DFT results

According to RPBE//rev-vdW-DF2, the reaction N2H4* → 2 NH2* on Mo(321) precovered with 12.6 NH per nm² (1.11 nm² cell) (remark: the barrier may be too high, as the path starts above the reactants' lowest state; any barrier to entering the layer is left out) has an energy of the activated complex relative to the reactant in the gas phase of 0.32 eV.

According to r2SCAN, Ta solute at the Σ3 (112)[1-10] STGB in fcc Ir (solute coverage of one atom per 0.72 nm²) (remark: this method missed its lab check) has a solute binding energy at the most stable site relative to a substitutional site in bulk Ir, negative if bound of 0.17 eV.

At the r2SCAN level, Si3Ge (P-4m2) with Tl on 2.08% of the Si sites (7.5×10²⁰ cm⁻³) (ordered alloy, periodic array of neutral dopants, site beside 2 Si and 2 Ge, at the undoped r2SCAN lattice, site symmetry mm2, no spin-orbit coupling) (remark: not checked against measurements; another form is close in energy, and other methods may prefer it) shows a ΔE_VBM (doped minus undoped, host cores aligned) of 0.182 eV, a spectral weight PKm(k) of the valence band edge state of 86 %, a thallium character of the valence band edge of 6.1 %, a CBM energy of the doped crystal relative to the pristine CBM, after alignment at the host cores of 0.047 eV, a spectral weight retained by the conduction band edge of 96 % and a Tl character of the CBM of 0.9 %.

At the r2SCAN-D4//ωB97X-D3(BJ) level, the gas-phase dissociative electron attachment e⁻ + Sn(OH)(iPr-amd) → Sn(OH)⁻ + iPr-amd (iPr-amd: N,N'-diisopropylacetamidinato) (remark: not checked against measurements) shows a 0 K thermochemical limit for the reaction of 2.48 eV.